Simulation summary

| Compound | Space group | System | Theory | Remark | Result | experimental value |
|---|---|---|---|---|---|---|
| beta-SnS | - | - | HSE06 with spin-orbit coupling | - | HSE06 spin splitting at the conduction band minimum 0.000 meV; HSE06 band gap including spin-orbit coupling 0.31 eV; valence-band-edge spin splitting calculated with HSE06 0.000 meV; coefficient of the k-linear term in the valence-band-edge spin splitting calculated with HSE06 0.00 eV Å; HSE06 k-linear spin-splitting coefficient at the CBM 0.00 eV Å; E_g^dir − E_g (HSE06+SOC) 0.72 eV | SnS (α, herzenbergite): band gap = 1.1 eV (bulk) |
| Sr2ZrTi(BO3)4 | R-3 | - | DD-RSH-CAM with spin-orbit coupling | - | calculated band gap E_g 6.75 eV | - |
| rhombohedral CaMgSn2O6 | R3, rhombohedral | (0001) slab | r2SCAN | - | specific surface energy 0.96 J/m^2 | - |
| π-SnSe | P213 | temperature: 300 | Boltzmann equation in r2SCAN | - | isotropic average of the lattice thermal conductivity at 300 K at the r2SCAN level 0.57 W m⁻¹ K⁻¹; lattice contribution to the thermal conductivity along the least conducting axis at 300 K, calculated by solving the BTE with the r²SCAN functional 0.57 W m⁻¹ K⁻¹; κ_ph anisotropy ratio (max/min, 300 K, r2SCAN-BTE) 1.00; mean phonon Γ/ω at 300 K (r2SCAN BTE) 2.37 %; proportion of κ_L due to wave-like phonon tunnelling at 300 K (Boltzmann equation, r2SCAN) 30.75 % | SnSe (orthorhombic distorted rock salt, Pnma): thermal conductivity = 0.02 W/(cm K) (300 K) |
| MnNiAs | P-62m | - | r2SCAN | - | G-modulus 52 GPa; Young's modulus 136 GPa | - |
| triclinic Na3Li2SrNbNiAs4 | P1, triclinic | - | r2SCAN+rVV10 | - | bulk modulus B_0 46 GPa | - |
| rhombohedral HgBS | R-3m, rhombohedral | - | r2SCAN+rVV10 | - | calculated band gap E_g 0.00 eV | - |
| HgGaSi5As3 | P1 | - | r2SCAN+rVV10 | - | density 4.82 g/cm³; E_coh 3.72 eV per atom | - |
| Na3Mg3Sc3TeSe8 | Cm | (001) surface | r2SCAN | may be polar | specific surface energy 1.04 J/m^2 | - |
| rhombohedral Zn4Ga5Al3O16 | R-3m, rhombohedral | wavelength: 213, thickness: 1000, diameter: 30, bias: 2, gap: HSE06, bands: hse06 | AMSET (on HSE06's bands) | - | electron mobility (μ_e) in the PD 267.3 cm2/V·s; hole mobility in the photodiode 21.1 cm2/V·s | - |
| rhombohedral Ta2VWRe4 | R-3m, rhombohedral | spin-orbit: if heavy | Eliashberg theory (on r2SCAN's linear response, with PBEsol's spin-orbit correction) | - | coherence length ξ of the defect-free superconductor from r2SCAN, with any correction for spin-orbit interaction 732 nm; product λ⟨ω²⟩ of EPC constant and mean square phonon frequency 219 meV² | - |
| YRh4B4 | P42/nmc | - | r2SCAN | - | bulk modulus B_0 243 GPa | - |